Crystal  Symmetry  Functional  Largest atomic moment [μB]  Magnetisation [T]  Size of the spin polarisation at Fermi level [%]  Lead of parallel spins over the best other order [meV per magnetic atom]
C2CrTi  P63/mmc  r2SCAN  0.62  0.00  0.00  -5
La2MgNi16  R3m  r2SCAN  0.57  0.33  67  27
Hf2Ti  P63/mmc  r2SCAN  0.59  0.00  0.00  -7
CoCuSc2Sn2  P3m1  r2SCAN  1.53  0.00  0.00  -77